1. ice VIII (H2O) (space group I41/amd), -0.5% biaxial strain in the (001) plane: PBE+D3(BJ) strain energy per atom 0.216 meV per atom, direction-averaged in-plane stress σ$_{ip}$ (positive for tension) -0.284 GPa
2. IrNiSi2 (space group Pmm2), -1% biaxial strain in the (001) plane: PET-OMAD-S (machine-learned potential) strain energy per atom 2.673 meV per atom, direction-averaged in-plane stress σ$_{ip}$ (positive for tension) -3.480 GPa
3. monoclinic B$_6$AlSb$_7$ (space group Cm, #8), uniaxial [100] strain of +1.2%: PET-OMAD-S+D3(BJ) (machine-learned potential) strain energy per atom 1.068 meV per atom, uniaxial stress (tension positive) 1.551 GPa
4. tetragonal ordered Sc$_{0.5}$In$_{0.5}$N (space group P4/mmm, #123), uniaxial [001] strain of +3%: SevenNet-0 (machine-learned potential) strain energy per atom 6.632 meV per atom, uniaxial stress (tension positive) 5.702 GPa
5. monoclinic Li$_2$MnFeO$_4$ (space group P2, #3), +1.5% strain along the [010] axis, no transverse cell relaxation: PET-OMat-S (machine-learned potential) strain energy per atom 1.100 meV per atom, uniaxial stress (tension positive) 2.470 GPa
6. trigonal TeSe (space group P3$_2$21, #154), biaxially strained by +1.6% in the (0001) plane, cell otherwise fixed: DFT (LDA) strain energy per atom 3.122 meV per atom, direction-averaged in-plane stress σ$_{ip}$ (positive for tension) 1.079 GPa
7. tetragonal SrMn$_2$BiO$_6$ (space group I4mm, #107), -3.6% strain along the [100] axis, no transverse cell relaxation: DFT (r2SCAN) (remark: doubtful) strain energy per atom 14.76 meV per atom
8. monoclinic Ni$_2$Cu$_3$Al$_3$ (space group C2/m, #12), (010) in-plane biaxial strain of +3%: PET-OMAD-S (machine-learned potential) strain energy per atom 12.34 meV per atom, direction-averaged in-plane stress σ$_{ip}$ (positive for tension) 4.888 GPa
9. tetragonal Fe$_4$CoNi$_3$ (space group P4mm, #99), (100) in-plane biaxial strain of +1.2%: PET-OMat-S (machine-learned potential) strain energy per atom 3.567 meV per atom, direction-averaged in-plane stress σ$_{ip}$ (positive for tension) 4.209 GPa
10. trigonal ordered Sc$_{0.5}$Al$_{0.5}$N (space group P$\bar{3}$m1, #164), (0001) in-plane biaxial strain of +0.75%: PET-OMAD-S (machine-learned potential) strain energy per atom 1.820 meV per atom, direction-averaged in-plane stress σ$_{ip}$ (positive for tension) 3.962 GPa
11. trigonal ordered MoS$_{0.5}$Se$_{1.5}$ (space group P3m1, #156), (0001) in-plane biaxial strain of -0.75%: GFN1-xTB (tight binding) (remark: doubtful: it relaxed to a cell whose proportions differ from the given one's by over 8%) strain energy per atom 1.206 meV per atom, direction-averaged in-plane stress σ$_{ip}$ (positive for tension) -1.285 GPa
12. tetragonal BaCaTi$_2$O$_6$ (space group P4/mmm, #123), biaxially strained by +1.5% in the (001) plane, cell otherwise fixed: rigid-ion Morse (force field) strain energy per atom 6.203 meV per atom, direction-averaged in-plane stress σ$_{ip}$ (positive for tension) 5.249 GPa
13. tetragonal ordered Zr$_{0.5}$Ti$_{0.5}$O$_2$ (space group I$\bar{4}$m2, #119), (001) in-plane biaxial strain of -2%: rigid-ion Morse (force field) strain energy per atom 13.52 meV per atom, direction-averaged in-plane stress σ$_{ip}$ (positive for tension) -8.459 GPa
14. tetragonal CoAgCu$_3$ (space group I4mm, #107), (001) in-plane biaxial strain of -0.8%: EAM (force field) strain energy per atom 0.446 meV per atom, direction-averaged in-plane stress σ$_{ip}$ (positive for tension) -0.707 GPa
15. monoclinic YGaAlN$_3$ (space group Cm, #8), +3% strain along the [100] axis, no transverse cell relaxation: MACE-MPA-0 (machine-learned potential) strain energy per atom 8.329 meV per atom, uniaxial stress (tension positive) 6.615 GPa
16. trigonal TiO$_2$ (space group P3$_2$21, #154), (0001) in-plane biaxial strain of +1.6%: rev-vdW-DF2 strain energy per atom 13.64 meV per atom, direction-averaged in-plane stress σ$_{ip}$ (positive for tension) 1.076 GPa
17. triclinic ordered Hf$_{0.5}$Zr$_{0.5}$Cl$_4$ (space group P$\bar{1}$, #2), (100) in-plane biaxial strain of -2.4%: PBE+D3(BJ) strain energy per atom 1.985 meV per atom, direction-averaged in-plane stress σ$_{ip}$ (positive for tension) -0.441 GPa
18. α-CuInSe$_2$, (001) in-plane biaxial strain of +2%: DFT-PBEsol strain energy per atom 3.460 meV per atom, direction-averaged in-plane stress σ$_{ip}$ (positive for tension) 1.183 GPa
19. hexagonal HfB$_2$, uniaxial [0001] strain of -1.6%: MACE-MPA-0 (machine-learned potential) strain energy per atom 3.126 meV per atom, uniaxial stress (tension positive) -6.433 GPa
20. monoclinic ordered NiGe$_{0.25}$Si$_{0.75}$ (space group Pm, #6), (001) in-plane biaxial strain of +3%: GFN1-xTB (tight binding) (remark: doubtful: it relaxed to a cell whose proportions differ from the given one's by over 8%) strain energy per atom 8.448 meV per atom, direction-averaged in-plane stress σ$_{ip}$ (positive for tension) 3.264 GPa
21. orthorhombic Fe$_2$Co$_2$PdNi$_3$ (space group Pmm2, #25), shear strain of +4.5% between the [100] and [010] directions: EAM (force field) strain energy per atom 7.055 meV per atom, shear stress σ$_s$ 4.289 GPa
22. cubic SrF2 (space group Fm-3m), -1.5% biaxial strain in the (001) plane: DFT-PBEsol strain energy per atom 3.648 meV per atom, direction-averaged in-plane stress σ$_{ip}$ (positive for tension) -2.126 GPa
23. tetragonal MnZnTe$_2$ (space group P$\bar{4}$m2, #115), (001) in-plane biaxial strain of +1.5%: MACE-MPA-0 (machine-learned potential) strain energy per atom 1.934 meV per atom, direction-averaged in-plane stress σ$_{ip}$ (positive for tension) 0.652 GPa
24. RuCuAl (space group F-43m), +1.5% biaxial strain in the (111) plane: PET-MAD-S 1.6 (machine-learned potential) strain energy per atom 1.319 meV per atom, direction-averaged in-plane stress σ$_{ip}$ (positive for tension) 1.115 GPa